bare C54-TiSi2(001), MoCl5 adsorbed on a full inhibitor layer of pyridine (bound by pyridine → C5H4N* + H*; 3.8 per nm²), 1.57 nm² cell / optB88-vdW//r²SCAN+rVV10 (remark: not checked against measurements; the slab has a lower form) / adsorption energy of the intact molecule, negative when bound: -2.57 eV
solid Zr(C14H25N2)2(NEt2)2 (C14H25N2 has SMILES CC(=NC1CCCCC1)[N-]C1CCCCC1), molecular crystal in the P21/c structure, primitive cell of 4 formula units / rev-vdW-DF2 / dens.: 1.211 g/cm³ / unique-axis length: 34.721 Å
SO2 adsorbed on bare Mo(110), coverage 0.89 per nm², intact / rev-vdW-DF2 (remark: at best metastable, as a reacted form is lower in r2SCAN+rVV10) / shortest bond length between an S atom of the adsorbate and an Mo atom of the surface: 2.37 Å
hydroxylated anatase TiO2(001), with 4.7 terminal OH per nm², etch step *Ti + *OH + HBr(g) → *Ti-Br + H2O(g) (HBr turning OH into H2O), 1.28 nm² cell / RPBE//r²SCAN+rVV10 (remark: not checked against measurements; a better way to the gas may need less) / E_des of the gaseous product: 1.28 eV
amorphous InGaZnO_x (In/Ga/Zn molar ratio 2/2/1), Ga atom (neighbours O at 1.85, 1.87, 1.87 and 1.88 Å; nearest metal In at 3.17 Å; 3.57 Å from the defect) at interstitial H (charge +1; as a hydroxyl; nearest metals Ga at 2.3 Å, Ga at 2.3 Å, Zn at 2.4 Å, Zn at 2.5 Å and In at 2.6 Å) / r²SCAN (remark: not checked against measurements; a learned potential made the glass; includes a lasting rearrangement of the glass; without the cell's charged background, about 0.2 eV higher per unit of positive charge; with the core hole its sign may differ) / initial-state ΔBE(Ga 1s) vs. the Ga mean in the defect-free film: 0.46 eV / Ga 1s binding energy shift in the initial-state approximation, relative to the same atom without the defect: 0.12 eV
perovskite modification of LaLuO3, monodomain P21/m phase under -1% (001) epitaxial strain, pseudocubic axes chosen so that a ≤ b, 0 K, lattice vectors fixed / LDA (remark: not checked against measurements) / minimum eigenvalue of the total (electronic + ionic) dielectric tensor: 24.0 / intermediate principal static relative permittivity: 29.2 / maximum principal static relative permittivity: 33.4
gas-phase reaction TaBr5 + HF → TaFBr4 + HBr / PBE0-D3(BJ) / reaction enthalpy change, ΔH_rxn (298 K): -22.4 kJ mol⁻¹ / ΔS(298 K, 1 bar) for the reaction: 12 J/(mol K)
direct conversion of solid NbOCl3 into NbOCl3 vapor, chain polymer in P-421m, Z(primitive) = 4 / rev-vdW-DF2 (remark: this method missed its lab check on differences between like compounds; this functional's sublimation energies depend on the pseudopotentials) / vibrationless sublimation energy Δ_subE at 0 K: 120.8 kJ mol⁻¹ / heat of sublimation at 298 K: 116.7 kJ mol⁻¹